Computed values

Within transition-state theory on HSE06-D3(BJ)//r2SCAN+rVV10, the reaction [C2H2N3]* + HfCp(NMe2)3 → NMe2* + [C2H2N3]Hf(C5H5)(NMe2)2* (HfCp(NMe2)3 = (cyclopentadienyl)tris(dimethylamido)hafnium) at a full inhibitor layer of 1,2,4-triazole (bound by triazole + OH* → C2H2N3* + H2O; 4.2 per nm²), less one molecule per cell, on non-crystalline HfO2 with 6.7 surface OH groups per square nanometer (1.19 nm² cell, gas at 10 Pa) (remark: not checked against measurements; an unconfirmed saddle; one patch of a glass that a learned potential made; with estimated vibrations) is found to have a log10 of the first-order rate constant for reaction of the adsorbed species, in s⁻¹, at 250 °C of -5.1.
RuO4 adsorbed on α-cristobalite SiO2(101) surface with 4.9 Si-H groups per nm² (1.63 nm² cell, gas at 10 Pa) was studied in transition-state theory on ωB97M-V//r2SCAN+rVV10 (remark: not checked against measurements; a lower, reacted state exists), where its log10 of the equilibrium fractional coverage of the molecular (non-dissociated) precursor state at 250 °C, ignoring its reactions equals -8.7.
Mo(CO)6 adsorbed on a full inhibitor layer of 1,2,4-triazole (bound by triazole → C2H2N3* + ½ H2; 5.6 per nm²), less one molecule per cell, on clean TiN(100) (1.78 nm² cell) was studied in transition-state theory on r2SCAN+rVV10 (remark: not checked against measurements; with estimated vibrations), where its Arrhenius E_des for intact molecular desorption at 250 °C equals 0.84 eV, its log10 of the pre-exponential for desorption of the adsorbed molecule without reaction, in s⁻¹, at 250 °C equals 16.4, its decadic logarithm of the molecular desorption rate constant in s⁻¹ at 150 °C equals 6.4, its decadic logarithm of the molecular desorption rate constant in s⁻¹ at 250 °C equals 8.4 and its decadic logarithm of the molecular desorption rate constant in s⁻¹ at 350 °C equals 9.6.